amorphous In-Ga-Zn oxide (In:Ga:Zn = 4:2:3), O atom (neighbours Ga at 1.89 Å (which has 4 O), Zn at 1.97 Å (4 O), In at 2.13 Å (5 O), In at 2.21 Å (5 O); 2.91 Å from the defect) at an O vacancy (charge +2; the missing O was bonded to 1 In, 1 Ga and 2 Zn; nearest metals Zn at 2.1 Å, In at 2.5 Å, Ga at 2.6 Å, Zn at 2.7 Å and Zn at 3.5 Å) | r2SCAN with half a core hole (remark: such values missed their lab check; a learned potential made the glass; includes a lasting rearrangement of the glass) | defect-induced shift of the same atom's O K-edge onset: 0.90 eV | shift of the intensity-weighted mean energy of the O K-edge absorption vs. the same atom with the defect absent: 0.21 eV
In-Zn-O in the amorphous phase (In:Zn at. ratio 5:1), O atom (of a hydroxyl; neighbours In at 2.26 Å (which has 5 O), In at 2.26 Å (6 O), In at 2.30 Å (5 O); H at 1.020 Å; 1.02 Å from the defect) at interstitial H (charge +1; as a hydroxyl; nearest metals In at 2.6 Å, In at 2.6 Å, In at 2.6 Å, In at 2.8 Å and Zn at 2.8 Å) | r2SCAN with half a core hole (remark: such values missed their lab check; a learned potential made the glass; includes a lasting rearrangement of the glass) | defect-induced shift of the same atom's O K-edge onset: 1.82 eV | shift of the intensity-weighted mean energy of the O K-edge absorption vs. the same atom with the defect absent: 1.59 eV
amorphous Ga2O3, O atom (neighbours Ga at 1.87 Å (which has 4 O), Ga at 1.91 Å (3 O), Ga at 1.95 Å (5 O); 3.55 Å from the defect) at an O vacancy (charge 0; the missing O was bonded to 4 Ga; nearest metals Ga at 2.0 Å, Ga at 2.1 Å, Ga at 2.3 Å, Ga at 2.3 Å and Ga at 3.1 Å) | r2SCAN with a full core hole (remark: such values missed their lab check; a learned potential made the glass) | defect-induced shift of the same atom's O K-edge onset: -1.14 eV | shift of the intensity-weighted mean energy of the O K-edge absorption vs. the same atom with the defect absent: -0.07 eV
amorphous In-Ga oxide (In:Ga = 2:1), O atom (neighbours Ga at 1.80 Å (which has 4 O), Ga at 1.82 Å (4 O), In at 2.20 Å (6 O); 2.54 Å from the defect) at an O vacancy (charge +2; the missing O was bonded to 1 In and 2 Ga; nearest metals Ga at 2.6 Å, In at 2.7 Å, In at 2.9 Å, Ga at 2.9 Å and Ga at 3.5 Å) | r2SCAN with a full core hole (remark: such values missed their lab check; a learned potential made the glass; includes a lasting rearrangement of the glass) | defect-induced shift of the same atom's O K-edge onset: -0.56 eV | shift of the intensity-weighted mean energy of the O K-edge absorption vs. the same atom with the defect absent: 0.04 eV
amorphous In-Ga-Zn oxide (In:Ga:Zn = 1:2:1), O atom (neighbours Ga at 1.93 Å (which has 4 O), Ga at 1.93 Å (4 O), Zn at 1.99 Å (4 O), Zn at 2.20 Å (4 O); 2.36 Å from the defect) at an O vacancy (charge +2; the missing O was bonded to 1 In, 2 Ga and 1 Zn; nearest metals In at 2.2 Å, Ga at 2.3 Å, Ga at 2.3 Å, Zn at 2.4 Å and Ga at 3.2 Å) | LAK with a full core hole on r2SCAN geometries (remark: such values missed their lab check; a learned potential made the glass; includes a lasting rearrangement of the glass) | defect-induced shift of the same atom's O K-edge onset: 0.33 eV | shift of the intensity-weighted mean energy of the O K-edge absorption vs. the same atom with the defect absent: -0.47 eV
melt-quenched amorphous InGaZnO4 (quench rate 270 K/ps), O atom (of a hydroxyl; neighbours In at 2.10 Å (which has 5 O), Zn at 2.14 Å (4 O), Zn at 2.23 Å (4 O); H at 0.975 Å; 0.97 Å from the defect) at interstitial H (charge +1; as a hydroxyl; nearest metals Zn at 2.3 Å, Zn at 2.6 Å, In at 2.7 Å, Ga at 2.7 Å and Zn at 2.7 Å) | r2SCAN with half a core hole (remark: such values missed their lab check; a learned potential made the glass) | defect-induced shift of the same atom's O K-edge onset: 1.70 eV | shift of the intensity-weighted mean energy of the O K-edge absorption vs. the same atom with the defect absent: 0.86 eV
amorphous multicomponent oxide with In, Ga and Zn cations in a mole ratio of 2:3:1, O atom (of a hydroxyl; neighbours In at 2.20 Å (which has 6 O), In at 2.22 Å (6 O); H at 0.974 Å; 0.97 Å from the defect) at interstitial H (charge +1; as a hydroxyl; nearest metals Ga at 2.6 Å, In at 2.7 Å, In at 2.7 Å, Zn at 3.2 Å and Ga at 3.2 Å) | r2SCAN with a full core hole (remark: such values missed their lab check; a learned potential made the glass; includes a lasting rearrangement of the glass) | defect-induced shift of the same atom's O K-edge onset: 1.57 eV | shift of the intensity-weighted mean energy of the O K-edge absorption vs. the same atom with the defect absent: 0.72 eV
amorphous multicomponent oxide with In, Ga and Zn cations in a mole ratio of 3:2:1, O atom (of a hydroxyl; neighbours Ga at 1.87 Å (which has 4 O), In at 2.07 Å (6 O); H at 1.019 Å; 1.02 Å from the defect) at interstitial H (charge +1; as a hydroxyl; nearest metals Ga at 2.4 Å, In at 2.6 Å, In at 2.9 Å, In at 2.9 Å and In at 3.1 Å) | r2SCAN with a full core hole (remark: such values missed their lab check; a learned potential made the glass; includes a lasting rearrangement of the glass) | defect-induced shift of the same atom's O K-edge onset: 1.61 eV | shift of the intensity-weighted mean energy of the O K-edge absorption vs. the same atom with the defect absent: 1.55 eV
In-Ga-O in the amorphous phase (In:Ga at. ratio 1:5), O atom (of a hydroxyl; neighbours Ga at 1.87 Å (which has 5 O), In at 2.19 Å (5 O); H at 0.978 Å; 0.98 Å from the defect) at interstitial H (charge +1; as a hydroxyl; nearest metals Ga at 2.4 Å, Ga at 2.5 Å, In at 2.7 Å, Ga at 2.8 Å and Ga at 3.0 Å) | LAK with a full core hole on r2SCAN geometries (remark: such values missed their lab check; a learned potential made the glass) | defect-induced shift of the same atom's O K-edge onset: 2.32 eV | shift of the intensity-weighted mean energy of the O K-edge absorption vs. the same atom with the defect absent: 0.90 eV
In-Ga-O in the amorphous phase (In:Ga at. ratio 1:2), O atom (neighbours Ga at 1.88 Å (which has 4 O), Ga at 2.01 Å (5 O), In at 2.16 Å (5 O), In at 2.45 Å (5 O); 1.63 Å from the defect) at an O vacancy (charge +2; the missing O was bonded to 2 In and 1 Ga; nearest metals In at 2.1 Å, Ga at 2.2 Å, In at 2.5 Å, In at 2.9 Å and In at 3.1 Å) | r2SCAN with a full core hole (remark: such values missed their lab check; a learned potential made the glass; includes a lasting rearrangement of the glass) | defect-induced shift of the same atom's O K-edge onset: 0.48 eV | shift of the intensity-weighted mean energy of the O K-edge absorption vs. the same atom with the defect absent: -0.19 eV
Ga-Zn-O in the amorphous phase (Ga:Zn at. ratio 5:1), O atom (neighbours Ga at 1.85 Å (which has 4 O), Ga at 1.87 Å (4 O), Ga at 2.03 Å (4 O); 2.97 Å from the defect) at an O vacancy (charge +2; the missing O was bonded to 3 Ga and 1 Zn; nearest metals Ga at 1.9 Å, Zn at 2.4 Å, Ga at 2.4 Å, Ga at 2.5 Å and Ga at 3.2 Å) | LAK with a full core hole on r2SCAN geometries (remark: such values missed their lab check; a learned potential made the glass) | defect-induced shift of the same atom's O K-edge onset: 0.35 eV | shift of the intensity-weighted mean energy of the O K-edge absorption vs. the same atom with the defect absent: 0.68 eV
amorphous multicomponent oxide with In, Ga and Zn cations in a mole ratio of 2:1:1, O atom (of a hydroxyl; neighbours Zn at 2.08 Å (which has 4 O), In at 2.17 Å (6 O), Zn at 2.21 Å (6 O); H at 0.972 Å; 0.97 Å from the defect) at interstitial H (charge +1; as a hydroxyl; nearest metals Zn at 2.5 Å, In at 2.6 Å, Zn at 2.7 Å, Ga at 2.9 Å and Zn at 2.9 Å) | r2SCAN with a full core hole (remark: such values missed their lab check; a learned potential made the glass; includes a lasting rearrangement of the glass) | defect-induced shift of the same atom's O K-edge onset: 1.49 eV | shift of the intensity-weighted mean energy of the O K-edge absorption vs. the same atom with the defect absent: 0.85 eV
amorphous In2O3, O atom (neighbours In at 2.06 Å (which has 5 O), In at 2.07 Å (5 O), In at 2.07 Å (6 O); 2.51 Å from the defect) at an O vacancy (charge 0; the missing O was bonded to 4 In; nearest metals In at 1.9 Å, In at 2.0 Å, In at 2.4 Å, In at 2.5 Å and In at 3.6 Å) | r2SCAN with a full core hole (remark: such values missed their lab check; a learned potential made the glass; it may ionize in a larger cell) | defect-induced shift of the same atom's O K-edge onset: -0.08 eV | shift of the intensity-weighted mean energy of the O K-edge absorption vs. the same atom with the defect absent: -0.07 eV
amorphous In-Ga-Zn oxide (In:Ga:Zn = 3:1:1), O atom (neighbours Ga at 1.88 Å (which has 4 O), Zn at 2.14 Å (4 O), In at 2.14 Å (5 O), In at 2.18 Å (6 O); 2.6 Å from the defect) at an O vacancy (charge 0; the missing O was bonded to 2 In and 2 Zn; nearest metals Zn at 1.4 Å, Zn at 1.5 Å, In at 2.4 Å, In at 2.6 Å and Zn at 3.6 Å) | r2SCAN with half a core hole (remark: such values missed their lab check; a learned potential made the glass) | defect-induced shift of the same atom's O K-edge onset: -0.59 eV | shift of the intensity-weighted mean energy of the O K-edge absorption vs. the same atom with the defect absent: -0.18 eV
In-Zn-O in the amorphous phase (In:Zn at. ratio 1:2), O atom (neighbours Zn at 1.88 Å (which has 3 O), Zn at 1.99 Å (4 O), Zn at 2.14 Å (4 O), In at 2.20 Å (6 O); 3.05 Å from the defect) at an O vacancy (charge +2; the missing O was bonded to 4 Zn; nearest metals Zn at 2.0 Å, Zn at 2.1 Å, Zn at 2.3 Å, Zn at 2.5 Å and Zn at 3.5 Å) | r2SCAN with half a core hole (remark: such values missed their lab check; a learned potential made the glass; includes a lasting rearrangement of the glass) | defect-induced shift of the same atom's O K-edge onset: -0.66 eV | shift of the intensity-weighted mean energy of the O K-edge absorption vs. the same atom with the defect absent: -0.04 eV
amorphous multicomponent oxide with In, Ga and Zn cations in a mole ratio of 2:1:3, O atom (neighbours In at 2.13 Å (which has 5 O), In at 2.16 Å (5 O), In at 2.23 Å (6 O), In at 2.27 Å (6 O); 2.84 Å from the defect) at an O vacancy (charge 0; the missing O was bonded to 1 In, 1 Ga and 1 Zn; nearest metals Ga at 1.7 Å, Zn at 1.7 Å, In at 2.2 Å, In at 3.0 Å and Zn at 3.3 Å) | LAK with a full core hole on r2SCAN geometries (remark: such values missed their lab check; a learned potential made the glass) | defect-induced shift of the same atom's O K-edge onset: -0.32 eV | shift of the intensity-weighted mean energy of the O K-edge absorption vs. the same atom with the defect absent: -0.20 eV
Ga-Zn-O in the amorphous phase (Ga:Zn at. ratio 1:2), O atom (neighbours Ga at 1.85 Å (which has 4 O), Ga at 1.90 Å (4 O), Zn at 1.94 Å (4 O); 2.88 Å from the defect) at an O vacancy (charge +2; the missing O was bonded to 1 Ga and 3 Zn; nearest metals Zn at 2.1 Å, Ga at 2.3 Å, Zn at 2.5 Å, Zn at 2.7 Å and Zn at 2.9 Å) | LAK with a full core hole on r2SCAN geometries (remark: such values missed their lab check; a learned potential made the glass; includes a lasting rearrangement of the glass) | defect-induced shift of the same atom's O K-edge onset: 0.11 eV | shift of the intensity-weighted mean energy of the O K-edge absorption vs. the same atom with the defect absent: -0.15 eV
amorphous In-Zn oxide (In:Zn = 1:3), O atom (neighbours Zn at 1.89 Å (which has 3 O), Zn at 2.07 Å (4 O), In at 2.17 Å (6 O), In at 2.26 Å (5 O); 2.56 Å from the defect) at an O vacancy (charge +2; the missing O was bonded to 1 In and 3 Zn; nearest metals Zn at 2.2 Å, Zn at 2.2 Å, In at 2.6 Å, Zn at 2.6 Å and Zn at 3.5 Å) | r2SCAN with half a core hole (remark: such values missed their lab check; a learned potential made the glass) | defect-induced shift of the same atom's O K-edge onset: 0.09 eV | shift of the intensity-weighted mean energy of the O K-edge absorption vs. the same atom with the defect absent: 0.17 eV
In-Zn-O in the amorphous phase (In:Zn at. ratio 2:1), O atom (of a hydroxyl; neighbours Zn at 2.12 Å (which has 4 O), In at 2.13 Å (5 O), In at 2.25 Å (6 O); H at 1.023 Å; 1.02 Å from the defect) at interstitial H (charge +1; as a hydroxyl; nearest metals In at 2.6 Å, In at 2.7 Å, In at 2.7 Å, Zn at 2.8 Å and In at 2.9 Å) | r2SCAN with half a core hole (remark: such values missed their lab check; a learned potential made the glass; includes a lasting rearrangement of the glass) | defect-induced shift of the same atom's O K-edge onset: 1.44 eV | shift of the intensity-weighted mean energy of the O K-edge absorption vs. the same atom with the defect absent: 1.49 eV
Ga-Zn-O in the amorphous phase (Ga:Zn at. ratio 1:5), O atom (of a hydroxyl; neighbours Zn at 1.94 Å (which has 4 O), Zn at 2.05 Å (4 O), Zn at 2.07 Å (4 O); H at 1.003 Å; 1.0 Å from the defect) at interstitial H (charge +1; as a hydroxyl; nearest metals Zn at 2.4 Å, Zn at 2.4 Å, Zn at 2.6 Å, Zn at 2.8 Å and Zn at 2.8 Å) | r2SCAN with half a core hole (remark: such values missed their lab check; a learned potential made the glass; includes a lasting rearrangement of the glass) | defect-induced shift of the same atom's O K-edge onset: 1.98 eV | shift of the intensity-weighted mean energy of the O K-edge absorption vs. the same atom with the defect absent: 1.37 eV
amorphous multicomponent oxide with In, Ga and Zn cations in a mole ratio of 1:4:1, O atom (neighbours Ga at 1.90 Å (which has 4 O), Ga at 1.92 Å (4 O), In at 2.08 Å (4 O); 2.44 Å from the defect) at an O vacancy (charge 0; the missing O was bonded to 3 Ga; nearest metals Ga at 1.4 Å, Ga at 1.7 Å, Ga at 2.0 Å, Ga at 3.3 Å and Ga at 3.7 Å) | r2SCAN with half a core hole (remark: such values missed their lab check; a learned potential made the glass; includes a lasting rearrangement of the glass) | defect-induced shift of the same atom's O K-edge onset: 0.64 eV | shift of the intensity-weighted mean energy of the O K-edge absorption vs. the same atom with the defect absent: -0.69 eV
amorphous In-Zn oxide (In:Zn = 1:1), O atom (of a hydroxyl; neighbours In at 2.07 Å (which has 5 O), In at 2.30 Å (6 O), In at 2.47 Å (6 O); H at 1.010 Å; 1.01 Å from the defect) at interstitial H (charge +1; as a hydroxyl; nearest metals In at 2.6 Å, Zn at 2.6 Å, In at 2.6 Å, In at 2.7 Å and In at 3.2 Å) | r2SCAN with a full core hole (remark: such values missed their lab check; a learned potential made the glass) | defect-induced shift of the same atom's O K-edge onset: 1.94 eV | shift of the intensity-weighted mean energy of the O K-edge absorption vs. the same atom with the defect absent: 1.34 eV
amorphous multicomponent oxide with In, Ga and Zn cations in a mole ratio of 5:1:3, O atom (of a hydroxyl; neighbours Zn at 2.02 Å (which has 4 O), Zn at 2.03 Å (4 O), Zn at 2.08 Å (4 O); H at 0.997 Å; 1.0 Å from the defect) at interstitial H (charge +1; as a hydroxyl; nearest metals Zn at 2.3 Å, Zn at 2.4 Å, Zn at 2.6 Å, In at 2.8 Å and Zn at 3.0 Å) | LAK with a full core hole on r2SCAN geometries (remark: such values missed their lab check; a learned potential made the glass) | defect-induced shift of the same atom's O K-edge onset: 2.25 eV | shift of the intensity-weighted mean energy of the O K-edge absorption vs. the same atom with the defect absent: 1.03 eV